{"formula": "amorphous In-Ga-O with In:Ga = 1:2", "case": "O atom (bonded to 2 In and 1 Ga; 3.31 Å from the defect) at interstitial H (charge -1; as a hydroxyl; nearest metals Ga at 2.4 Å, Ga at 2.4 Å, Ga at 2.5 Å, Ga at 2.7 Å and In at 2.9 Å)", "xc": "HSE06 on r2SCAN geometries", "remark": "such values missed their lab check; a learned potential made the glass; metals trap two of the electrons, and in HSE06 such forms are almost never as stable as charge +1; includes a lasting rearrangement of the glass", "¹⁷O NMR quadrupolar coupling parameter C_Q [MHz]": 5.07}
{"formula": "dissociation of Si3H8* into SiH3SiH2* and SiH3* on the Si-terminated NbSi2(10-12) slab precovered by N(CH3)2 at 3.9 per nm²", "case": "lateral cell area: 1.53 nm²", "xc": "optB88-vdW//rev-vdW-DF2", "remark": "the same calculation in rev-vdW-DF2 missed its lab check on clean surfaces' barriers; the surface itself rearranges; the layer rearranges into a higher form than its reference, and a lower one may exist; an adsorbed state may be short-lived; only an estimate, as no saddle converged", "reverse reaction barrier with respect to separately adsorbed products [eV]": 1.80}